r2SCAN+D3(BJ)-ATM gives GaAlSe5 (I-4, no. 82) (at 1.5 GPa) an average volume per atom of 23.3 A^3/atom.
DFT-PBEsol predicts that Ca2SrBaO2Se2 (P3m1, no. 156) (at the lattice parameters of BaSrCa2O2S2) has a lowest zone-centre optic mode frequency (negative when imaginary) of 47.15 cm-1.
PBEsol+DMFT gives OsNbSb (F-43m, no. 216) a largest persistent d-electron local moment in the paramagnet of 0.000 μ_B and a max. instantaneous d moment of 1.671 μ_B.
PET-MAD-S 1.6 (machine-learned potential) gives ZnK3F6 (P-1, no. 2) (+3% biaxial strain in (001), no Poisson relaxation) a lowest zone-centre optic mode frequency (negative when imaginary) of 25.44 cm-1.